Ta4Co6RhCu (Cm, No. 8) / DFT-PBEsol / electronic density of states near the Fermi level (within about 0.4 eV) 1.273 states/eV per atom / spin polarization near the Fermi level -8.01 % / highest spin magnetic moment among all atomic sites 0.883 μ_B
Pb6C5Ge (P3m1, No. 156) / rVV10 / electronic density of states near the Fermi level (within about 0.4 eV) 0.215 states/eV per atom
ordered NbW0.5Mo0.5S4 (Cm, No. 8), -4.5% uniaxial deformation along [001], cell otherwise fixed / PBE+D3(BJ) (remark: doubtful) / electronic density of states near the Fermi level (within about 0.4 eV) 0.450 states/eV per atom
AgCuO4 (Imma, No. 74), -2% strain applied along the [010] axis / DFT-PBE / electronic density of states near the Fermi level (within about 0.4 eV) 0.683 states/eV per atom / highest spin magnetic moment among all atomic sites 0.006 μ_B / energy difference ΔE with respect to the unstrained lattice 2.107 meV per atom / uniaxial stress σ (positive in tension) -2.344 GPa
NbVW2S4Se4 (P-6m2, No. 187) / DFT-PBE / electronic density of states near the Fermi level (within about 0.4 eV) 0.391 states/eV per atom / spin polarization near the Fermi level -16.37 % / highest spin magnetic moment among all atomic sites 0.977 μ_B
ordered Hf0.375Ti0.625Si (Pmm2, No. 25) / DFT (LDA) / electronic density of states near the Fermi level (within about 0.4 eV) 0.515 states/eV per atom
Zr7C3N4 (C2/m), +1.6% biaxial strain in the (001) plane / DFT-PBE / electronic density of states near the Fermi level (within about 0.4 eV) 0.275 states/eV per atom / energy difference ΔE with respect to the unstrained lattice 9.647 meV per atom / mean in-plane normal stress in the tension-positive convention 7.669 GPa
Si8C7Ge (Pm, No. 6), +0.75% strain applied along the [010] axis / DFT-PBEsol / electronic density of states near the Fermi level (within about 0.4 eV) 0.081 states/eV per atom / energy difference ΔE with respect to the unstrained lattice 0.679 meV per atom / uniaxial stress σ (positive in tension) 2.578 GPa
ordered GeS0.6Se1.4 (P3m1, No. 156) / optB88-vdW / electronic density of states near the Fermi level (within about 0.4 eV) 0.346 states/eV per atom
CsSe2O6 (Fd-3m, No. 227) / PBE+D3 / electronic density of states near the Fermi level (within about 0.4 eV) 0.072 states/eV per atom
CaAgCoAs2 (I-4m2, No. 119) / DFT-r2SCAN / electronic density of states near the Fermi level (within about 0.4 eV) 0.458 states/eV per atom / highest spin magnetic moment among all atomic sites 1.729 μ_B
FeCu3Co4Mn4Ni4 (I4mm, No. 107), pressurized to 10 GPa / DFT-PBE / electronic density of states near the Fermi level (within about 0.4 eV) 0.907 states/eV per atom / spin polarization near the Fermi level 11.14 % / highest spin magnetic moment among all atomic sites 2.757 μ_B
Sr2RuSnO6 (P4/mcc, No. 124) / DFT-PBEsol / electronic density of states near the Fermi level (within about 0.4 eV) 0.341 states/eV per atom / spin polarization near the Fermi level -49.74 % / highest spin magnetic moment among all atomic sites 1.357 μ_B / energy relative to the ordered I4/m structure -8.566 meV per atom
In8N7Sb (Cm, No. 8) / DFT-r2SCAN / electronic density of states near the Fermi level (within about 0.4 eV) 0.074 states/eV per atom
BaFe2P2I2 (Immm, No. 71), ferromagnetic / DFT-r2SCAN / electronic density of states near the Fermi level (within about 0.4 eV) 0.411 states/eV per atom / spin polarization near the Fermi level -10.98 % / highest spin magnetic moment among all atomic sites 1.579 μ_B
ordered HfW0.5Mo1.5N3 (P3m1, No. 156), pressurized to 4 GPa / rev-vdW-DF2 / electronic density of states near the Fermi level (within about 0.4 eV) 0.356 states/eV per atom
Fe3Pt6Ni2Ag (C2/m) / DFT-PBE / electronic density of states near the Fermi level (within about 0.4 eV) 0.911 states/eV per atom / spin polarization near the Fermi level -51.14 % / highest spin magnetic moment among all atomic sites 3.213 μ_B
Fe3PtPdNi (Amm2, No. 38), +0.8% strain applied along the [100] axis / DFT-PBE / electronic density of states near the Fermi level (within about 0.4 eV) 0.796 states/eV per atom / spin polarization near the Fermi level -53.40 % / highest spin magnetic moment among all atomic sites 2.925 μ_B / energy difference ΔE with respect to the unstrained lattice 0.572 meV per atom / uniaxial stress σ (positive in tension) 1.931 GPa
TaMo (Cmmm, No. 65) / DFT-r2SCAN / electronic density of states near the Fermi level (within about 0.4 eV) 0.746 states/eV per atom
ordered MoSe0.25Te1.75 (Pm, No. 6) / PBE+D3(BJ) / electronic density of states near the Fermi level (within about 0.4 eV) 0.369 states/eV per atom
TiV2NbO8 (C2/m, No. 12), +0.5% (010) biaxial strain / DFT-PBE / electronic density of states near the Fermi level (within about 0.4 eV) 0.475 states/eV per atom / spin polarization near the Fermi level 91.13 % / highest spin magnetic moment among all atomic sites 1.091 μ_B / energy difference ΔE with respect to the unstrained lattice 0.579 meV per atom / mean in-plane normal stress in the tension-positive convention 1.731 GPa
TaV4WC6 (P-6, No. 174), -1.6% (0001) biaxial strain / DFT-PBE / electronic density of states near the Fermi level (within about 0.4 eV) 0.834 states/eV per atom
Ta3CN2 (Imm2, No. 44) / DFT-PBEsol / electronic density of states near the Fermi level (within about 0.4 eV) 0.229 states/eV per atom
ordered Hf0.25Zr0.25Ti0.5Si2 (Cm, No. 8), pressurized to 8 GPa / DFT-r2SCAN / electronic density of states near the Fermi level (within about 0.4 eV) 0.231 states/eV per atom